Crystal, Space group, Method, Result
CuZrTiO5, P212121, r²SCAN shifted to the HSE06 gap, long-wavelength limit of the optical refractive index n_∞ 2.15; high-frequency dielectric constant 4.60; refractive index at 589 nm 2.20; double refraction at long wavelengths 0.117; 589 nm birefringence 0.138; V_d 27
CrVMoO6, No. 102, r²SCAN+U, calculated minimum vertical gap between the valence and conduction bands 0.64 eV
Zr3Pd3Zn2, No. 193, r2SCAN meta-GGA, interband imaginary permittivity ε″ at 3 eV 14; interband imaginary permittivity ε″ at 5 eV 9.5
Hg5At2, No. 12, r²SCAN+rVV10 shifted to the HSE06 gap, "calculated E_onset − E_g 0.53 eV; E_onset (direct absorption, α = 10/μm) 1.53 eV; direct optical absorption coefficient α at λ = 589 nm 49 per μm; ideal solar cell efficiency for a 0.5 μm thick absorber with direct absorption only 13.5 %"
α-PbO2-type SnO2, No. 60, r2SCAN meta-GGA, Sn 5s orbital occupancy per atom 0.7; centre of gravity of the occupied Sn 5s states with respect to the top of the valence band -6.34 eV; Sn 5p orbital occupancy per atom 0.9; centre of gravity of the occupied Sn 5p states with respect to the top of the valence band -3.55 eV; O 2p orbital occupancy per atom 5.0; centre of gravity of the occupied O 2p states with respect to the top of the valence band -2.11 eV
LaPoBr, No. 62, r²SCAN+rVV10, energy above the ground-state hull 0.0 meV/atom; cohesive energy of the solid 4.63 eV atom⁻¹; mass per unit volume 7.52 g cm⁻³; formation energy with SOC -1.848 eV atom⁻¹
Mn5As, Cmmm, r2SCAN meta-GGA, interband imaginary permittivity ε″ at 3 eV 14; interband imaginary permittivity ε″ at 5 eV 9.3
YZrNi8B2, No. 191, r2SCAN meta-GGA, formation energy from the elements -0.45 eV atom⁻¹
LaScIn, P4/nmm, r2SCAN meta-GGA, average volume of lanthanum atoms by Bader partitioning 29.6 Å³; average volume of scandium atoms by Bader partitioning 15.4 Å³; average volume of indium atoms by Bader partitioning 45.4 Å³
AcSbOSe2, P4/nmm, r²SCAN+rVV10, energy above the ground-state hull 0.0 meV/atom; cohesive energy of the solid 4.83 eV atom⁻¹; mass per unit volume 6.92 g cm⁻³; formation energy with SOC -1.852 eV atom⁻¹
La12Ag5In, Immm, r2SCAN meta-GGA, La 5d orbital occupancy per atom 2.2; occupied La 5d band center relative to the Fermi level -1.16 eV; La 4f orbital occupancy per atom 0.1; occupied La 4f band center relative to the Fermi level -1.00 eV; Ag 4d orbital occupancy per atom 9.7; occupied Ag 4d band center relative to the Fermi level -5.23 eV
Li2Cr2Si4O11, No. 2, r²SCAN+U, formation energy from the elements -2.74 eV atom⁻¹